amorphous ternary oxide containing indium and zinc in a mole ratio of 2 to 1, O atom (bonded to 4 In at 2.19 to 2.39 Å), quenched structure 3, no defects
functional: r²SCAN with semicore states
remark: such values missed their lab check; a learned potential made the glass
¹⁷O QCC (C_Q): -3.01 MHz